Calculated properties

r2SCAN on HSE06 geometries run on monoclinic HfO2 in No. 14, N-Cu pair (N_{O}–Cu_{i}), charge -1, spin 1/2, on the O site with 4 Hf at a mean 2.20 Å, about C1 symmetry, nucleus: Hf with 7 O at 2.03 to 2.29 Å, 4.3 Å from the atom with the most spin (remark: this charge is never the stable one) finished: net spin on the atom (in its Voronoi cell) = 0.018 electrons